Computed values

At the LDA level, Al5PAs3Sb (R3m) shows an incompressibility of 72 GPa.

According to MACE-MPA-0 (machine-learned potential), AlB5O (C2/m) has an incompressibility of 186 GPa.

At the MACE-MPA-0 (machine-learned potential) level, Li2ScTa (Pmm2) shows an incompressibility of 49 GPa.

According to PET-MAD-S 1.6 (machine-learned potential), Mg2Cd2Zn3HgTe8 (Cm) has an incompressibility of 41 GPa.

At the PBE level, Cs2PtCl3Br3 (R3m) shows an incompressibility of 8 GPa.

According to PBEsol, ZrTiVN3 (P3m1) has an incompressibility of 293 GPa.

At the WC level, Hf4S7O (P1) shows an incompressibility of 106 GPa.

According to PET-OMAD-S (machine-learned potential), Al2NP (R3m) has an incompressibility of 115 GPa.

According to SevenNet-0 (machine-learned potential), MgZnGe2O6 (Cm) has an incompressibility of 104 GPa.

At the EAM (force field) level, L12 Ag3Au (Pm-3m) shows an incompressibility of 113 GPa.

According to PET-OMAD-S+D3(BJ) (machine-learned potential), Be2BrCl3 (Cm) has an incompressibility of 13 GPa.

According to MACE-MPA-0 (machine-learned potential), Pb4SnSe3Te2 (R3m) has an incompressibility of 41 GPa.

When Ir (Fm-3m) is measured, the bulk modulus is 355 GPa (fcc, 300 K). At the PET-OMat-S (machine-learned potential) level, fcc Ir (Fm-3m) shows an incompressibility of 334 GPa.

At the PET-OMAD-S (machine-learned potential) level, Hf2Ti2C3N (R3m) shows an incompressibility of 240 GPa.

According to SevenNet-l3i5 (machine-learned potential), Fe2Pt8Co5Ni (I-42m) has an incompressibility of 227 GPa.

According to SevenNet-l3i5 (machine-learned potential), CoPtSi2 (Pmc2_1) has an incompressibility of 168 GPa.

At the PBEsol level, SiGe7 (P-43m) shows an incompressibility of 71 GPa.

According to PET-OMAD-S (machine-learned potential), InSb2Ga6Al3P12 (C2) has an incompressibility of 63 GPa.

According to SevenNet-0 (machine-learned potential), SnGe3F8 (C2) has an incompressibility of 10 GPa.

At the rVV10 level, PtOS (P3m1) shows an incompressibility of 80 GPa.

At the PBE level, In4Sb3As (P-43m) shows an incompressibility of 39 GPa.

At the PBEsol level, Zn3CdO4 (Pm-3m) shows an incompressibility of 172 GPa.

At the PET-OMat-S (machine-learned potential) level, FePd2Ni4 (C2/m) shows an incompressibility of 183 GPa.

According to GFN1-xTB (tight binding), zinc-blende GeC (F-43m) has an incompressibility of 159 GPa.